Q: What does DFT-r2SCAN give for AlF$_5$Mg in C2/c, #15?
A: The conduction-band density-of-states effective mass is 0.55 m0, the conduction band effective density of states N$_c$ at 300 K is 1e+19 cm⁻³, the E$_{CB2}$ − E$_{CB1}$ is 3.67 eV, the effective mass (holes) is 4.1 m0, the valence band DOS mass is 4.4 m0 and the N$_V$ (300 K) is 2.3e+20 cm⁻³.

Task: estimate the r2SCAN+rVV10 result for Tl3In2Br5 in C2/m.
Answer: conduction-band density-of-states effective mass 0.62 m0, conduction band effective density of states N$_c$ at 300 K 1.2e+19 cm⁻³, E$_{CB2}$ − E$_{CB1}$ 1.13 eV, effective mass (holes) 0.45 m0, valence band DOS mass 0.87 m0 and N$_V$ (300 K) 2.1e+19 cm⁻³

Task: estimate the r2SCAN+U result for CrF$_6$KMg in P-31c, #163.
Answer: conduction-band density-of-states effective mass 22 m0, conduction band effective density of states N$_c$ at 300 K 2.5e+21 cm⁻³, gap to the next-higher conduction band in the same spin channel 0.00 eV, energy offset to the CBM of the other spin channel 0.86 eV, valence band DOS mass 27 m0 and N$_V$ (300 K) 3.5e+21 cm⁻³

Q: What does DFT-r2SCAN give for F$_6$PbRa$_2$ in Immm, #71?
A: The conduction-band density-of-states effective mass is 2.1 m0, the conduction band effective density of states N$_c$ at 300 K is 7.8e+19 cm⁻³, the E$_{CB2}$ − E$_{CB1}$ is 1.01 eV, the effective mass (holes) is 3.6 m0, the valence band DOS mass is 6.4 m0 and the N$_V$ (300 K) is 4.1e+20 cm⁻³.

Task: estimate the r2SCAN+U+rVV10 result for Cl$_8$Fe$_2$Zn in C2/m, #12.
Answer: conduction-band density-of-states effective mass 16 m0, conduction band effective density of states N$_c$ at 300 K 1.7e+21 cm⁻³, gap to the next-higher conduction band in the same spin channel 0.00 eV, effective mass (holes) 4.0 m0, valence band DOS mass 5.7 m0 and N$_V$ (300 K) 3.5e+20 cm⁻³

Task: estimate the DFT-r2SCAN result for ZnSnO3 in R-3c.
Answer: conduction-band density-of-states effective mass 0.21 m0, conduction band effective density of states N$_c$ at 300 K 2.5e+18 cm⁻³, E$_{CB2}$ − E$_{CB1}$ 4.47 eV, effective mass (holes) 2.5 m0, valence band DOS mass 5.6 m0 and N$_V$ (300 K) 3.3e+20 cm⁻³

Task: estimate the r2SCAN+U+rVV10 result for Cs2MnGeBr6 in Fm-3m.
Answer: conduction-band density-of-states effective mass 0.84 m0, conduction band effective density of states N$_c$ at 300 K 1.9e+19 cm⁻³, gap to the next-higher conduction band in the same spin channel 0.67 eV, effective mass (holes) 1.3 m0, valence band DOS mass 2.5 m0 and N$_V$ (300 K) 1e+20 cm⁻³

Task: estimate the r2SCAN+rVV10 result for empressite (AgTe).
Answer: conduction-band density-of-states effective mass 0.28 m0, conduction band effective density of states N$_c$ at 300 K 3.7e+18 cm⁻³, E$_{CB2}$ − E$_{CB1}$ 0.40 eV, effective mass (holes) 1.1 m0, valence band DOS mass 2.1 m0 and N$_V$ (300 K) 7.8e+19 cm⁻³